Within DFT-r2SCAN, W (Im3̄m) (shear plane (110), shear direction [001], remaining stresses zero) (remark: this method missed its lab check) is found to have an ideal shear strength (first peak of the true stress) of 30.3 GPa and a ratio of the ideal strength to the shear modulus of 0.191.